## AlH3 (space group R-3c), +1.5% biaxial strain in the (0001) plane
PBEsol results
shear modulus (Hill average): 44.55 GPa
Young's modulus (Hill average): 91.61 GPa
elastic constant C11: 77.99 GPa
elastic constant C12: -14.16 GPa
elastic constant C13: 17.41 GPa

## bcc sodium, at 8 GPa
PET-OMAD-S (machine-learned potential) results
shear modulus (Hill average): 6.97 GPa
Young's modulus (Hill average): 19.45 GPa
elastic constant C11: 35.21 GPa
elastic constant C12: 29.02 GPa
elastic constant C44: 11.88 GPa
Poisson's ratio (Hill average): 0.396
expt.: Na (Im-3m) at ambient pressure: C11 = 7.59 GPa (single crystal, 298 K), C12 = 6.2 GPa (single crystal, 298 K, adiabatic); Na (bcc, Im-3m) at ambient pressure: shear modulus = 2.53 GPa (298 K), Young's modulus = 6.8 GPa, C44 = 4.34 GPa (single crystal, 299 K, adiabatic), Poisson's ratio = 0.34 (298 K, annealed)

## cubic RuMoNbTi (space group F-43m, no. 216)
SevenNet-0 (machine-learned potential) results
shear modulus (Hill average): 29.30 GPa
Young's modulus (Hill average): 84.08 GPa
elastic constant C11: 260.5 GPa
elastic constant C12: 191.3 GPa
elastic constant C44: 26.23 GPa
Poisson's ratio (Hill average): 0.435

## cubic cesium calcium hydride (CsCaH3) (space group Pm-3m, no. 221)
PBEsol results
shear modulus (Hill average): 20.73 GPa
Young's modulus (Hill average): 48.83 GPa
elastic constant C11: 54.47 GPa
elastic constant C12: 10.66 GPa
elastic constant C44: 19.98 GPa

## BaMg2SbAs (space group C2/m)
PBEsol results
shear modulus (Hill average): 29.72 GPa
Young's modulus (Hill average): 72.65 GPa
highest zone-centre vibration of the computed cell: 280.9 cm⁻¹
energy of mixing from BaMg2Sb2 and BaMg2As2 in the P-3m1 structure: 14.27 meV/atom
Poisson's ratio (Hill average): 0.222
longitudinal speed of sound in a polycrystal: 4.354 km/s

## WRu2In (space group Fm-3m), on the lattice of WRu2Al
PET-MAD-S 1.6 (machine-learned potential) results
shear modulus (Hill average): 83.28 GPa
Young's modulus (Hill average): 231.3 GPa
elastic constant C11: 394.3 GPa
elastic constant C12: 323.3 GPa
elastic constant C44: 145.6 GPa
Poisson's ratio (Hill average): 0.389

## cubic SnNi2Ag (space group Fm-3m, no. 225)
PET-OMAD-S (machine-learned potential) results
shear modulus (Hill average): 32.96 GPa
Young's modulus (Hill average): 92.17 GPa
elastic constant C11: 159.8 GPa
elastic constant C12: 146.2 GPa
elastic constant C44: 80.19 GPa
Poisson's ratio (Hill average): 0.398

## B1 strontium selenide
PBEsol results
shear modulus (Hill average): 29.27 GPa
Young's modulus (Hill average): 72.32 GPa
elastic constant C11: 107.0 GPa
elastic constant C12: 14.83 GPa
elastic constant C44: 21.42 GPa
Poisson's ratio (Hill average): 0.235

## trigonal RbCs2I3 (space group P-3m1, no. 164)
PET-OMAD-S (machine-learned potential) results
shear modulus (Hill average): 8.13 GPa
Young's modulus (Hill average): 20.17 GPa
highest zone-centre vibration of the computed cell: 63.14 cm⁻¹
energy of mixing from CsI and RbI in the Pm-3m structure: 3.263 meV/atom
Poisson's ratio (Hill average): 0.240
longitudinal speed of sound in a polycrystal: 2.278 km/s

## ScAl2N3 (space group P3m1), +3% uniaxial strain along [0001]
PBEsol results
shear modulus (Hill average): 55.54 GPa
Young's modulus (Hill average): 149.5 GPa
elastic constant C11: 305.8 GPa
elastic constant C12: 109.0 GPa
elastic constant C13: 69.26 GPa

## rock-salt calcium sulfide (space group Fm-3m, no. 225), at 2 GPa
PBEsol results
shear modulus (Hill average): 44.96 GPa
Young's modulus (Hill average): 111.1 GPa
elastic constant C11: 159.8 GPa
elastic constant C12: 25.10 GPa
elastic constant C44: 34.13 GPa

## rock-salt rubidium fluoride (space group Fm-3m, no. 225)
PBE results
shear modulus (Hill average): 13.14 GPa
Young's modulus (Hill average): 33.46 GPa
elastic constant C11: 48.63 GPa
elastic constant C12: 12.59 GPa
elastic constant C44: 10.61 GPa
expt.: shear modulus = 12.74 GPa (rock salt, single crystal, 300 K, Hill average from single-crystal constants, ultrasonic pulse), Young's modulus = 33.35 GPa (NaCl structure, polycrystal, 298 K, Voigt-Reuss-Hill average of single-crystal constants, from single-crystal elastic constants), C11 = 55.25 GPa (NaCl structure, single crystal, 298 K, adiabatic, ultrasonic), C12 = 14 GPa (NaCl type, single crystal, 298 K), C44 = 9.65 GPa

## delafossite AgInO2 (space group R-3m), +0.5% biaxial strain in the (0001) plane
PBEsol results
shear modulus (Hill average): 31.59 GPa
Young's modulus (Hill average): 87.23 GPa
elastic constant C11: 168.6 GPa
elastic constant C12: 71.06 GPa
elastic constant C13: 88.73 GPa

## tetragonal SnGe4Si (space group I-4m2, no. 119)
PET-OMAD-S (machine-learned potential) results
shear modulus (Hill average): 32.13 GPa
Young's modulus (Hill average): 82.03 GPa
elastic constant C11: 109.5 GPa
elastic constant C12: 27.80 GPa
elastic constant C13: 45.64 GPa
elastic constant C33: 92.91 GPa

## cubic SnTa6Sb (space group Pm-3, no. 200)
PET-OMAD-S (machine-learned potential) results
shear modulus (Hill average): 77.85 GPa
Young's modulus (Hill average): 204.6 GPa
highest zone-centre vibration of the computed cell: 213.9 cm⁻¹
Poisson's ratio (Hill average): 0.314
longitudinal speed of sound in a polycrystal: 4.340 km/s
transverse speed of sound in a polycrystal: 2.259 km/s

## monoclinic ordered Sc0.5Ga0.5N (space group Cm, no. 8)
PET-OMAD-S (machine-learned potential) results
shear modulus (Hill average): 57.63 GPa
Young's modulus (Hill average): 153.4 GPa
highest zone-centre vibration of the computed cell: 684.6 cm⁻¹
Poisson's ratio (Hill average): 0.331
longitudinal speed of sound in a polycrystal: 6.903 km/s
transverse speed of sound in a polycrystal: 3.466 km/s